DFT results

According to r2SCAN, an O atom (bonded to 1 In, 1 Ga and 1 Zn; 2.67 Å from the defect) at an O vacancy (charge +2; the missing O was bonded to 1 Ga and 2 Zn; nearest metals Zn at 2.2 Å, Ga at 2.5 Å, Zn at 2.8 Å, Ga at 3.1 Å and Ga at 3.5 Å) in amorphous form of InGaZnO$_{4}$ (remark: not checked against measurements; a learned potential made the glass; without the cell's charged background, about 0.2 eV higher per unit of positive charge; with the core hole its sign may differ) has an initial-state O 1s binding-energy shift (relative to its element's mean in the defect-free film) of -0.05 eV and an initial-state O 1s binding-energy shift (relative to the same atom without the defect) of 0.30 eV. At the ωB97M-V//ωB97X-D3(BJ) level, gaseous TaF5(OH2) (name: aquapentafluorotantalum) (remark: not checked against measurements) shows an adiabatic ionization energy (the cation is rearranged) of 11.88 eV, a vertical electron affinity of 0.14 eV, an adiabatic electron affinity of 0.72 eV and an anion vertical detachment energy of 1.97 eV. According to PBEsol (partly with r2SCAN force constants) + T-matrix and Boltzmann transport, the point defect Li$_\text{i}$ in zinc-blende Ge$_{0.5}$Si$_{0.5}$ (ordered model, charge +1, no free-carrier scattering, 1e20 defects/cm³, 300 K, relaxation-time approximation) (remark: the same calculation in r2SCAN missed its lab check on dopants that give free carriers; the real, disordered material conducts heat much less well) has a phonon frequency (below which 50% of the heat is carried) of 1.8 THz and a phonon mean free path (below which 50% of the heat is carried) of 1000 nm. At the binary-encounter-Bethe (BEB) theory on Hartree-Fock orbitals with an ωB97M-V threshold level, gaseous GaH(NH3) (name: amminehydridogallium) (remark: not checked against measurements) shows a total electron-impact ionization cross section at 8 eV of 0.260 Å², a total electron-impact ionization cross section at 10 eV of 1.05 Å², a total electron-impact ionization cross section at 12 eV of 1.75 Å², a total electron-impact ionization cross section at 15 eV of 2.77 Å², a total electron-impact ionization cross section at 20 eV of 4.22 Å² and a total electron-impact ionization cross section at 30 eV of 6.06 Å². At the CCSD(T)//PBE0-D3(BJ) level, the gas-phase reaction AlMe2(NEt2) → AlMe(NEt2) + Me (remark: not checked against measurements) shows a bond dissociation enthalpy at 298 K of 347.6 kJ/mol. According to HSE06 ΔSCF on r2SCAN+rVV10 geometries, a Cl atom (bonded to Cu of the surface) of the adsorbed product of the step HfCl4 → HfCl3* + Cl* on bare (111) face of Cu$_{2}$O (coverage 0.81 per nm²) (remark: not checked against measurements; another termination may be more stable; the surface is metastable, as it has a lower form; the product may have lower forms; less sure, as electrons probably drifted into a level that the hole pulls down) has a core-level Cl 2p3/2 binding-energy shift (relative to Cl bonded to Hf in gaseous HfCl4) of -3.83 eV. At the optB88-vdW//rev-vdW-DF2 level, the reaction Mo(CH2CHCH2)Cp(CO)2* + O* → Mo(CH2CHCH2)Cp(CO)* + CO2* on Mo(110) (remark: this method puts whole depositions too far uphill) shows a reaction energy (each species adsorbed separately) of 1.41 eV. At the PBEsol ΔSCF on r2SCAN+rVV10 geometries level, an Al atom (in C2H5Al; bonded to C, and to 4 W of the surface) of reacted AlEt3 (split into C2H5Al (on W) and 2 × C2H5 (on W)) on bare W(110) (coverage 0.88 per nm²) (remark: its lab check passed, but had no case like this; its calibration, in a metal, may not carry over; other products may be lower) shows a core-level Al 2p3/2 binding energy (from the Fermi level, calibrated to one measured line) of 71.95 eV. According to HSE06, the point defect Se$_\text{O}$ in α-quartz SiO$_{2}$ (charge -1, spin 1/2, about C1 symmetry, nucleus: O with 2 Si at 1.60 to 1.61 Å, 3.47 Å from the atom with the most spin) (remark: this charge is never the stable one) has a principal ¹⁷O hyperfine value (smallest in size) of -10.3 MHz, a principal ¹⁷O hyperfine value (middle in size) of -10.3 MHz, a principal ¹⁷O hyperfine value (largest in size) of -12.9 MHz and a core-polarization part of the isotropic ¹⁷O hyperfine coupling of 0.32 MHz. According to r2SCAN, an O atom (bonded to 1 In, 1 Ga and 2 Zn; 2.76 Å from the defect) at an O vacancy holding one H (charge +1; as H on metal; the missing O was bonded to 2 In and 2 Zn; nearest metals Zn at 1.8 Å, In at 2.1 Å, In at 2.5 Å, Zn at 2.6 Å and In at 3.1 Å) in amorphous In-Ga-Zn-O (In:Ga:Zn = 3:1:2) (remark: not checked against measurements; a learned potential made the glass; without the cell's charged background, about 0.2 eV higher per unit of positive charge; with the core hole its sign may differ) has an initial-state O 1s binding-energy shift (relative to its element's mean in the defect-free film) of 0.35 eV and an initial-state O 1s binding-energy shift (relative to the same atom without the defect) of 0.04 eV. At the LDA level, sphalerite-structure GaN:(Zn,Nb) with 16.7 at.% Zn and 8.33 at.% Nb relative to all cations (stress-free, one quasi-random Ga36Zn8Nb4N48 cell) (remark: not checked against measurements) shows a lattice constant a of 4.499 Å. According to LAK on r2SCAN geometries, a Zn atom (bonded to 5 O; 3.65 Å from the defect) at interstitial H (charge -1; as a hydroxyl; nearest metals Zn at 2.3 Å, Ga at 2.3 Å, Zn at 2.6 Å, Zn at 2.7 Å and In at 2.7 Å) in amorphous In-Ga-Zn-O (In:Ga:Zn = 4:2:3) (remark: such values missed their lab check; a learned potential made the glass; metals trap two of the electrons, and in HSE06 such forms are almost never as stable as charge +1; the sign means little, as η is near 1) has a quadrupole coupling C_Q of ⁶⁷Zn of -10.2 MHz. According to ωB97M-V//PBE0-D3(BJ), the gas-phase reaction Si(OEt)4 + H2O → Si(OH)(OEt)3 + EtOH (remark: not checked against measurements) has a reaction enthalpy at 298 K of 6.6 kJ/mol, a Gibbs energy of reaction at 298 K and 1 bar of -6 kJ/mol, a Gibbs energy of reaction at 500 K and 1 bar of -16 kJ/mol and a Gibbs energy of reaction at 700 K and 1 bar of -27 kJ/mol. At the PBEsol ΔSCF on r2SCAN+rVV10 geometries level, a surface O atom (bonded to H and 2 Al; donating an H bond to O; 2.5 Å below the adsorbate-free surface's top heavy atom) beside intact adsorbed TaF5 on Al$_{2}$O$_{3}$ (amorphous, 7.2 surface OH per nm²) (coverage 0.90 per nm²) (remark: its lab check passed, but had no case like this; one small patch, and a learned potential made the glass; the surface is metastable, as it has a lower form; a bond of the surface opens) shows a core-level O 1s binding energy (from the vacuum level of the adsorbate-free surface, calibrated to one measured line) of 538.12 eV and a core-level O 1s binding-energy shift (relative to the substrate's own line) of 2.08 eV. At the r2SCAN+rVV10 level, single Al atom on unsupported 1H-phase MoS$_{2}$ monolayer with one substitutional O at an upper-face S site (at the transition state for passing through) shows a shortest Al-Mo distance of 2.44 Å and a deformation energy of the sheet of 7.31 eV. At the optB88-vdW//r2SCAN+rVV10 level, the reaction Hacac → acac* + H* (by O-H scission; Hacac = acetylacetone (enol)) on clean Pt(111) (1.07 nm² cell) (remark: not checked against measurements; its electronic state is in doubt) shows a reaction energy (from the separated reactants to the adsorbed products) of -0.68 eV. At the ωB97M(2)//PBE0-D3(BJ) level, the gas-phase reaction SnBr4 + HF → SnFBr3 + HBr (remark: not checked against measurements) shows a reaction enthalpy at 298 K of 45.2 kJ/mol. At the PBEsol on HSE06 geometries level, the point defect Cu$_\text{C}$ in cubic diamond (C) (charge -2, spin 1/2, about Cs symmetry, nucleus: C with 4 C at 1.53 to 1.55 Å, 3.97 Å from the atom with the most spin) shows an isotropic ¹³C hyperfine coupling a of 19.6 MHz, an axial ¹³C hyperfine coupling b (A∥ = a + 2b) of 2.50 MHz and a net spin on the atom (in its Voronoi cell) of 0.020 electrons. At the HSE06-D3(BJ) on r2SCAN+rVV10 geometries level, an antiparallel-stacked SnSe$_{2}$ bilayer in the AbC AcB configuration (under a vertical pressure of 8 GPa, sites lettered from the bottom, anions in capitals) (remark: not checked against measurements) shows an electrostatic potential step (vacuum above minus below) of 85.3 mV. At the rev-vdW-DF2 level, Al(C$_{2}$H$_{5}$)$_{2}$(CH$_{3}$O) adsorbed on the Al-terminated Al$_{3}$Ta(110) surface (remark: some starts fell apart, so it may be short-lived) shows a Al-O bond length within the adsorbate of 1.88 Å and a C-O bond length within the adsorbate of 1.43 Å. At the B3LYP-D4/C-PCM level, the third intermediate in the aqueous cleavage of the Si-Si bond of SiH2(SiH3)-SiH3 (a cluster model of silicon) by HF2⁻ (3 further explicit waters, etchant at 1 mol/L, associative path; at this point: with the bond broken and a new group on the center) shows a Si-Si distance (bond to the leaving group) of 5.377 Å. At the r2SCAN+rVV10 level, the reaction Si-O + H2O → Si-OH + H-O of one molecule with one Si-O bond in Si$_{32}$P$_{4}$O$_{74}$ model of phosphosilicate glass with one phosphorus atom per eight silicon atoms (at one 1.62 Å bond picked for a low transition state, with the attacked Si bonded to 4 O, and the leaving O to 2 Si at an angle of 132° to the bond) (remark: the glass is a bond-switching model) shows a zero-point correction to the energy of the molecule beside the bond before it reacts (relative to the free gas and the empty glass) of 0.12 eV, a zero-point correction to the transition-state energy (relative to the free gas and the empty glass) of -0.01 eV and a zero-point correction to the reaction energy (from the free gas and the empty glass) of 0.11 eV. At the r2SCAN+rVV10 level, one In atom on free-standing monolayer 1T-PtSe2 with one Pt vacancy (remark: this method missed its lab check; may not be converged) shows an energy relative to the free atom (at the transition state for passing through) of -1.85 eV, an energy relative to bulk In (at the transition state for passing through) of 0.80 eV and an energy relative to an adatom on the pristine sheet (at the transition state for passing through) of -0.12 eV. At the HSE06 on r2SCAN geometries level, the O atom (of those within 4 Å) whose 1s level changes most at interstitial H (charge -1) in amorphous oxide of In and Ga in the atomic ratio 1:5 (remark: such values missed their lab check; a learned potential made the glass; some sites include a lasting rearrangement of the glass; most sites probably have a lower form) shows a size of the quadrupole coupling C_Q of ¹⁷O (mean over 8 sites) of 5.22 MHz, a size of the quadrupole coupling C_Q of ¹⁷O (lowest of 8 sites) of 2.38 MHz, a size of the quadrupole coupling C_Q of ¹⁷O (highest of 8 sites) of 6.76 MHz, a scatter (1σ) of the size of the quadrupole coupling C_Q of ¹⁷O (over 8 sites) of 1.28 MHz, a size of the quadrupole coupling C_Q of ¹⁷O (mean over the 4 sites where it's bonded to 3 Ga) of 5.76 MHz and a size of the quadrupole coupling C_Q of ¹⁷O (mean over the 3 sites where it's bonded to 1 In and 2 Ga) of 5.43 MHz. At the harmonic transition-state theory on rev-vdW-DF2 level, Ti(CH$_{3}$CH(CH$_{3}$)O)3* → Ti(CH$_{3}$CH(CH$_{3}$)O)2* + CH$_{3}$CH(CH$_{3}$)O* on the Al-terminated Al$_{3}$Ti(110) surface (remark: this method missed its lab check on barriers) shows a log10 of the forward rate constant in s⁻¹ (200 °C) of 2.1, a log10 of the forward rate constant in s⁻¹ (300 °C) of 3.9, a log10 of the forward rate constant in s⁻¹ (400 °C) of 5.1 and a log10 of the backward rate constant in s⁻¹ (300 °C, per site at unit coverages) of 8.0. At the r2SCAN+rVV10 level, vacancy-compensated Y-doped Hf$_{0.5}$Zr$_{0.5}$O$_{2}$ in the antipolar Pbca structure, 6.25% Y on cation sites, 1.56% V_O on O sites (clamped to the polar phase's (001) plane at 0% biaxial strain, in its own lowest orientation, one quasi-random Hf15Zr15Y2O63 cell) shows an effective coordination number of Y of 6.4, a mean bond length of Y of 2.259 Å, an effective coordination number of Hf of 6.8, a mean bond length of Hf of 2.136 Å, an effective coordination number of Zr of 6.7 and a mean bond length of Zr of 2.149 Å. At the B2GP-PLYP-D3(BJ)//ωB97X-D3(BJ) level, the gas-phase dissociation SCl → S + Cl (remark: not checked against measurements) shows a bond dissociation energy at 0 K of 2.79 eV. At the RPBE level, the point defect Zr$_\text{Ti}$ in rock-salt TiC (space group Fm$\bar{3}$m) (remark: not checked against measurements) shows an isotropic principal value of the elastic dipole (positive if it expands the crystal) of 9.4 eV. According to DD-r2SCAN, the H$_\text{i}$–Pd$_\text{Si}$ pair in Si (net spin 0 μB at charge +1 and 1 μB at charge 0) (remark: the carrier changes its orbital on the way; from an extrapolated curve; such barriers missed their lab check, and real ones can be far lower) has a classical capture barrier from the configuration-coordinate curves (electron capture at charge +1) of 1.40 eV. According to PW6B95-D3(BJ)//ωB97X-D3(BJ), MoO$_{2}$Cl$_{2}$ + CO → MoOCl$_{2}$ + CO$_{2}$ (O transfer, gas phase) (remark: the same calculation in ωB97M-V missed its lab check on activation energies) has an activation enthalpy at 298 K (from separated reactants, singlet path) of 114.3 kJ/mol. According to r2SCAN with semicore states, an O atom (bonded to 2 In, 1 Ga and 1 Zn at 1.92 to 2.29 Å) in amorphous In-Ga-Zn-O (In:Ga:Zn = 1:1:4) (defect-free, quenched sample 3) (remark: such values missed their lab check; a learned potential made the glass) has a quadrupole coupling C_Q of ¹⁷O of -2.29 MHz. At the PBE0-D3(BJ) level, the gas-phase reaction Rh(MeCp)(C2H4)2 → Rh(MeCp)(C2H4) + C2H4 shows a shortest Rh-C distance to the leaving ligand in the reactant of 2.106 Å, a longest Rh-C distance to the leaving ligand in the reactant of 2.110 Å, a total Wiberg-Mayer bond order to the leaving ligand of 1.06, a Bader charge on the leaving ligand in the reactant of -0.15 e and an electronic dissociation energy to unrelaxed fragments of 257 kJ/mol.